ScAgGe in P-62m by r2SCAN meta-GGA → 4p orbital population per Ge atom (occupied states) 3.5, centre of gravity of the occupied Ge 4p states with respect to the Fermi energy -2.96 eV
HfRu3Ga2 in P-3m1 by r2SCAN meta-GGA → computed band gap with SOC 0.00 eV